{"formula": "amorphous multicomponent oxide with In, Ga and Zn cations in a mole ratio of 3:1:2", "case": "12 Ga atoms, quenched structure 6, no defects", "xc": "HSE06 on r²SCAN geometries", "remark": "such values missed their lab check; a learned potential made the glass", "overall mean magnitude of the ⁷¹Ga NMR quadrupolar coupling C_Q [MHz]": 14.6, "average absolute ⁷¹Ga NQCC (C_Q) across the 8 sites bonded to 4 O atoms [MHz]": 17.7, "average absolute ⁷¹Ga NQCC (C_Q) across the 4 sites bonded to 5 O atoms [MHz]": 8.20}
{"formula": "rhodium–osmium neutral-atom pair in isolation", "case": "pair energy minus the sum of the isolated-atom energies, lowest state found", "xc": "scalar-relativistic PBE0", "remark": "not checked against measurements; lacks spin-orbit coupling, which matters here", "interatomic potential at 1.1 Å [eV]": 142.7, "interatomic potential at 1.2 Å [eV]": 84.90, "interatomic potential at 1.3 Å [eV]": 49.61, "interatomic potential at 1.4 Å [eV]": 28.13, "interatomic potential at 1.5 Å [eV]": 15.20, "interatomic potential at 1.6 Å [eV]": 7.556}